{"compound": "near-interface V_C-H defect at SiO2 on the polar faces of 4H-SiC", "system": "3.8 Å deep in 4H-SiC, interface 1, Si-face (0001) 4H-SiC/SiO2", "method": "HISS", "remark": "one site in one model; shallow levels aren't counted; the passivant doesn't stay bonded at the defect", "q(EF = E_VBM), 4H-SiC [e]": 3, "stable defect charge in the n-type limit (EF = E_CBM) of 4H-SiC [e]": -1}